Simulation summary

We ran rev-vdW-DF2 on SiH$_{2}$Cl$_{2}$* dissociation to SiHCl$_{2}$* + H* over I-precovered (5.9 nm⁻²), Si-terminated C54-TiSi$_{2}$(111) (1.36 nm² cell) (remark: not checked against measurements; the surface itself rearranges; the layer rearranges into a lower form than its reference; an adsorbed state may be short-lived; the layer has a lower arrangement that the search missed) and found that its ΔE of reaction with adsorbates at infinite separation is 0.15 eV.
We ran rev-vdW-DF2 on cleavage of AlFI* into AlF* + I* on a D0₂₃ ZrAl$_{3}$(110) slab terminated by Al (remark: this method puts whole depositions too far uphill) and found that its ΔE of reaction with adsorbates at infinite separation is 0.09 eV.
We ran HSE06-D3(BJ)//r2SCAN+rVV10 on the etch step *InF4 + HCl(g) → *InF4-Cl + H (on 1 F) (HCl splitting its H-Cl bond) on fluorinated bixbyite In$_{2}$O$_{3}$(111), with 10.1 F per nm² (1.78 nm² cell) (remark: not checked against measurements; other bonds change too; the product isn't quite the equation's; the surface has many forms, and lower ones may exist) and found that its energy of the product state with respect to the non-interacting reactants is -0.78 eV.
When the reaction Al(CH3)2(Cp)* → Al(CH3)(Cp)* + CH3* on Al-terminated Ni2Al3(10-11) is calculated with optB88-vdW//rev-vdW-DF2 (remark: this method puts whole depositions too far uphill; an adsorbate's ring lies on the surface, and has nearly left its metal), the ΔE of reaction with adsorbates at infinite separation is -0.11 eV.
We ran r2SCAN+rVV10//rev-vdW-DF2 on the ligand-loss step Al(N(CH$_{3}$)$_{2}$)3Cl(ad) → Al(N(CH$_{3}$)$_{2}$)2Cl(ad) + N(CH$_{3}$)$_{2}$(ad) on the Al-terminated NiAl(100) slab (remark: this method puts whole depositions too far uphill) and found that its ΔE of reaction with adsorbates at infinite separation is -0.72 eV.
When the surface reaction HCOOH(ads) → CHOH(ads) + O(ads) on Ir(111) precovered with 1.9 ethylcyclopentadienyl groups per nm² (1.61 nm² cell) is calculated with optB88-vdW//rev-vdW-DF2 (remark: not checked against measurements), the ΔE of reaction with adsorbates at infinite separation is 0.24 eV.
When the reaction O-H* + SiH(NMe2)3 → O-SiH(NMe2)2* + HNMe2 (first ligand exchange) on hydroxylated α-Al2O3(0001), with 15.3 bridging OH per nm² (1.37 nm² cell) is calculated with ωB97M-V//r2SCAN+rVV10 (remark: not checked against measurements), the reaction energy at the most stable site found, from separated reactants to separated products is -1.07 eV.
When the reaction Al(C2H5)* → Al* + C2H5* on Al/Cu-terminated η2-CuAl(001) (axes b < c < a) is calculated with optB88-vdW//rev-vdW-DF2 (remark: this method puts whole depositions too far uphill), the ΔE of reaction with adsorbates at infinite separation is -0.24 eV.
When the elementary step CH$_{3}$OH* → CH$_{3}$* + OH* on Rh(111) at an O precoverage of 11.9 nm⁻² (1.01 nm² cell) is calculated with RPBE//rev-vdW-DF2 (remark: not checked against measurements), the ΔE of reaction with adsorbates at infinite separation is 1.20 eV.
We ran optB88-vdW//rev-vdW-DF2 on Al(CH$_{3}$)$_{3}$* ⟶ Al(CH$_{3}$)$_{2}$* + CH$_{3}$* on Al/Sc-terminated Al$_{3}$Sc(111) with a prior CH$_{3}$ areal density of 8.6 per nm² (1.16 nm² cell) (remark: this method puts whole depositions too far uphill) and found that its ΔE of reaction with adsorbates at infinite separation is 1.26 eV.
We ran RPBE//rev-vdW-DF2 on the AlH* → Al* + H* step on the (110) surface of RuAl with mixed Al/Ru termination (remark: this method puts whole depositions too far uphill) and found that its ΔE of reaction with adsorbates at infinite separation is -0.21 eV.
We ran rev-vdW-DF2//r2SCAN+rVV10 on the etch step (*Ge)2(*GeF)GeF + F(g) → (*Ge)(*GeF)GeF2 + *Ge• (F• breaking the Ge-Ge back bond) on (2×1)-reconstructed Ge(100) carrying one F on every dimer atom (1.28 nm² cell) (remark: not checked against measurements; a structure isn't fully relaxed; its electronic state is in doubt) and found that its reaction energy ΔE$_{r}$ from the isolated reactants to the product is -3.42 eV.
We ran rev-vdW-DF2 on r2SCAN+rVV10 geometries on the reaction Ti-O + HBr → Ti-Br + H-O of one molecule with one Ti-O bond in amorphous TiO2 (at one 1.92 Å bond picked for a low transition state, with the attacked Ti bonded to 5 O, and the leaving O to 3 Ti at angles of 101° and 131° to the bond) (remark: the same calculation in r2SCAN+rVV10 missed its lab check on reaction energies; a learned potential made the glass; other bonds change too; the search is unsure in glasses with a metal; the molecule falls apart with no barrier; the attacked bond doesn't fully break) and found that its product-state energy with the free molecule plus empty glass as the zero of energy (negative = more stable) is 0.26 eV.
When SiH$_{2}$N(CH$_{3}$)$_{2}$(a) → N(CH$_{3}$)$_{2}$(a) + SiH$_{2}$(a), Ti$_{5}$Si$_{3}$(0001), Si/Ti termination is calculated with r2SCAN+rVV10//rev-vdW-DF2 (remark: not checked against measurements; run without spin, with rev-vdW-DF2's change with spin added; the program warned about an electronic state), the ΔE of reaction with adsorbates at infinite separation is 0.09 eV.
When the elementary step *N$_{2}$H$_{4}$ → 2 *NH$_{2}$ on Ru(0001) in the presence of 2.9 preadsorbed PF$_{3}$ species per nm² (1.02 nm² cell) is calculated with rev-vdW-DF2 (remark: not checked against measurements), the ΔE of reaction with adsorbates at infinite separation is -1.50 eV.
We ran rev-vdW-DF2 on H$_{2}$(ads) → 2 H(ads) on the Mo(321) surface with a preadsorbed PhEt coverage of 1.8 nm⁻² (1.67 nm² cell, PhEt: ethylbenzene) (remark: not checked against measurements; it may split as it lands) and found that its ΔE of reaction with adsorbates at infinite separation is -1.17 eV.
We ran rev-vdW-DF2 on the reaction Co(acac)3* + H* → Co(acac)2* + Hacac* on Co/Si-terminated CoSi2(110) (Hacac: acetylacetone (enol), acac: acetylacetonate) (remark: this method puts whole depositions too far uphill) and found that its ΔE of reaction with adsorbates at infinite separation is -1.74 eV.
When the reaction Cu(hfac)* → Cu(CF3C(O)CC(CF3)O)* + H* on Al/Cu-terminated θ-CuAl2(101) (hfac: hexafluoroacetylacetonate) is calculated with rev-vdW-DF2 (remark: this method puts whole depositions too far uphill), the ΔE of reaction with adsorbates at infinite separation is 0.55 eV.
When the reaction Zn-O + H2 → Zn-H + H-O of one molecule with one Zn-O bond in ZnSnO$_{3}$ in non-crystalline form (lowest found in a search over such bonds) is calculated with PBE0-D3(BJ) on r2SCAN+rVV10 geometries (remark: the same calculation in r2SCAN+rVV10 missed its lab check on reaction energies; a learned potential made the glass; the search is unsure in glasses with a metal; reducing the cations instead may be far more favourable), the product-state energy with the free molecule plus empty glass as the zero of energy (negative = more stable) is 0.21 eV.
We ran RPBE//rev-vdW-DF2 on the [CH$_{3}$][N]1[Si]2[N]([CH$_{3}$])[C]12[CH$_{3}$]* → cyclo[C(CH$_{3}$)(NCH$_{3}$)N(CH$_{3}$)Si]* step at the Ni(111) surface (remark: not checked against measurements; a bond is so stretched that an adsorbate may be little more than its pieces) and found that its ΔE of reaction with adsorbates at infinite separation is 1.54 eV.
We ran RPBE//r2SCAN+rVV10 on the reaction O-H* + O-SiCl3* → (O)2SiCl2* + HCl (later ligand exchange; following O-H* + SiCl4 → O-SiCl3* + HCl; the grafted Si is bonded to two O of the surface) on ($\bar{1}$11) surface of monoclinic HfO$_{2}$, hydroxylated with 2.3 terminal and 2.3 bridging OH per nm² (1.31 nm² cell) (remark: not checked against measurements) and found that its ΔE$_{rxn}$ to the separated products at the best site found is -0.07 eV.
We ran rev-vdW-DF2 on the reaction SiBr3N(CH3)2* → N(CH3)2* + SiBr3* on Si-terminated Mo5Si3(110) (remark: not checked against measurements) and found that its ΔE of reaction with adsorbates at infinite separation is -1.50 eV.
When the reaction W-O + NH3 → W-NH2 + H-O of one molecule with one W-O bond in WO$_{3}$ in non-crystalline form (lowest found in a search over such bonds) is calculated with r2SCAN+rVV10 (remark: this method missed its lab check on reaction energies; a learned potential made the glass; its cells are open ones, with large voids; the search is unsure in glasses with a metal), the product-state energy with the free molecule plus empty glass as the zero of energy (negative = more stable) is -0.75 eV.
We ran r2SCAN+rVV10 on the etch step F2(g) → F (on a further H) + F (on a further Si), with the surface's Si-H parted, which frees HF (the first reaction of F2 near the Si-H end group's bond of (*Si)(*SiH)2SiH) on Si(110), with one H on each top Si atom (1.25 nm² cell) (remark: not checked against measurements) and found that its energy of the product state with respect to the non-interacting reactants is -6.96 eV.
When the reaction AsH2* + H* → AsH* + H2(g) (elimination from an adsorbed fragment; the group's H leaves with the other site's H) at two bonded surface atoms (Ge-AsH2 and Ge-H) on otherwise H-terminated Si(110) (1.25 nm² cell) is calculated with rev-vdW-DF2//r2SCAN+rVV10 (remark: not checked against measurements; the path's product lies well above the lowest), the reaction energy ΔE with the products at infinite separation is 1.70 eV, the energy of reaction to the adsorbed products, without desorption is 1.63 eV and the energy of desorption of the volatile reaction product is 0.07 eV.
When the decomposition of chemisorbed or physisorbed Hf(NH$_{2}$)Cl$_{2}$ to surface-bound Hf(NH)Cl$_{2}$ and H on Hf/N-terminated HfN(100) is calculated with RPBE//rev-vdW-DF2 (remark: this method puts whole depositions too far uphill), the ΔE of reaction with adsorbates at infinite separation is -0.44 eV.
We ran rev-vdW-DF2 on the reaction cyclo[C(CH2CH3)(SiI3)CHCHCHCH]* → (EtCp)* + SiI3* on Ni/Si-terminated NiSi(010) (axes b < a < c) (remark: not checked against measurements; an adsorbate has partly split) and found that its ΔE of reaction with adsorbates at infinite separation is -1.73 eV.
We ran r2SCAN+rVV10 on the etch step (*N)SiF3 + HF(g) → *NH + SiF4(g) (HF breaking the last Si-N back bond, with a neighbouring group of the surface as the proton's relay; once the site has reacted with 2 HF) on amorphous Si$_{3}$N$_{4}$ functionalized with NH$_{2}$ (4.3/nm²) and NH (4.3/nm²) (at the Si that starts bonded to F at 1.58, F at 1.58, F at 1.58 and N at 1.67 Å, whose 1.67 Å bond breaks, 1.16 nm² cell) (remark: not checked against measurements; its edge-sharing tetrahedra may be unusually reactive; one patch of a glass that a learned potential made; one site of one small amorphous model; the surface is metastable, as it has a lower form) and found that its relative energy of the separated products (separated reactants = 0) is 0.04 eV.
When the reaction Zr-O + NH3 → Zr-NH2 + H-O of one molecule with one Zr-O bond in ZrSiO$_{4}$ in non-crystalline form (mean over 3 typical bonds) is calculated with PBE0-D3(BJ) on r2SCAN+rVV10 geometries (remark: the same calculation in r2SCAN+rVV10 missed its lab check on reaction energies; a learned potential made the glass; the search is unsure in glasses with a metal; at some sites the attacked bond doesn't fully break; at some sites it includes a lasting rearrangement of the glass), the product-state energy with the free molecule plus empty glass as the zero of energy (negative = more stable) is 0.88 eV.
We ran PBE0-D3(BJ) on r2SCAN+rVV10 geometries on the reaction B-N + HBr → B-Br + H-N of one molecule with one B-N bond in SiBCN glass (H atomic fraction 8%, model stoichiometry Si$_{28}$B$_{24}$N$_{54}$C$_{8}$H$_{10}$) (at one 1.45 Å bond picked for a low transition state, with the attacked B bonded to 3 N, and the leaving N to 1 H and 2 B at angles of 104° and 118° to the bond) (remark: the same calculation in r2SCAN+rVV10 missed its lab check on reaction energies; the glass is a bond-switching model; this glass's gap and easiest reactions may be those of defects; the molecule splits at another bond first; the attacked bond doesn't fully break) and found that its product-state energy with the free molecule plus empty glass as the zero of energy (negative = more stable) is -1.84 eV.
We ran r2SCAN+rVV10 on the reaction Sr-O + HCl → Sr-Cl + H-O of one molecule with one Sr-O bond in SrTiO$_{3}$ in non-crystalline form (at one 2.5 Å bond picked as typical, with the attacked Sr bonded to 8 O, and the leaving O to 1 Ti and 3 Sr at angles of 94°, 106° and 114° to the bond) (remark: this method missed its lab check on reaction energies; a learned potential made the glass; other bonds change too; the search is unsure in glasses with a metal; the molecule falls apart with no barrier; the attacked bond doesn't fully break) and found that its product-state energy with the free molecule plus empty glass as the zero of energy (negative = more stable) is -0.47 eV.
When the reaction Si-O + HCl → Si-Cl + H-O of one molecule with one Si-O bond in amorphous SiOₓ with x = 1.75 (modelled as Si40O70) (at one 1.65 Å bond picked for a low transition state, with the attacked Si bonded to 3 O and 1 Si, and the leaving O to 2 Si at an angle of 135° to the bond) is calculated with r2SCAN+rVV10 (remark: this method missed its lab check on reaction energies; the glass is a bond-switching model), the product-state energy with the free molecule plus empty glass as the zero of energy (negative = more stable) is -0.24 eV.